Calculated properties

Q: What does SevenNet-l3i5 (machine-learned potential) give for cubic AlMg (space group Pm$\bar{3}$m) (remark: without LO-TO splitting)?
A: The highest-frequency Γ mode without LO–TO splitting is 235 1/cm.

Q: What does PBEsol give for monoclinic ordered Cd$_{0.75}$Zn$_{0.25}$Se (space group Cm)?
A: The direction-averaged hole mass m$_h$ (harmonic mean) is 0.192 m_e, the shear modulus (VRH average) is 17.15 GPa, the Hill Young's modulus E$_H$ is 46.53 GPa, the ν$_H$ is 0.356, the polycrystalline longitudinal sound velocity is 3.703 km/s and the transverse wave speed c$_T$ in a polycrystalline solid is 1.749 km/s.

Task: estimate the SCAN+rVV10 result for orthorhombic Hf$_4$N (space group Cmmm).
Answer: E$_f$ -0.84 eV/atom

Q: What does PBEsol give for ScInC (space group R-3m)?
A: The shear modulus (VRH average) is 20.26 GPa, the Hill Young's modulus E$_H$ is 56.21 GPa, the elastic stiffness constant C$_{11}$ is 146.7 GPa, the elastic stiffness constant C$_{12}$ is 39.09 GPa, the elastic stiffness constant C$_{13}$ is 67.38 GPa and the elastic stiffness constant C$_{33}$ is 107.7 GPa.

Q: What does HSE06 give for hexagonal CsYO$_2$ (space group P6$_3$/mmc)?
A: The theoretical VBM–CBM gap is 2.44 eV.

Task: estimate the r2SCAN result for orthorhombic LiK$_3$Rb$_2$O$_2$Te (space group Pmm2).
Answer: volumetric mass density 2.756 g/cm^3, average nearest-neighbor distance ⟨d$_{NN}$⟩ 2.526 Å, unit-cell edge length a 5.304 Å, cell length b 5.450 Å, length of lattice vector c 9.480 Å and mean distance between the lithium site and the 2 closest atoms 1.771 Å

Task: estimate the HSE06 result for rhombohedral Ga$_4$CdP$_4$Se (space group R3m) (lattice fixed to that of CdAl$_4$P$_4$Se).
Answer: theoretical smallest direct gap 2.113 eV

Task: estimate the r²SCANh result for ilmenite-type ZnSiO3 (space group R-3) (-2.25% uniaxial strain along [1-100], other dimensions held).
Answer: theoretical smallest direct gap 6.090 eV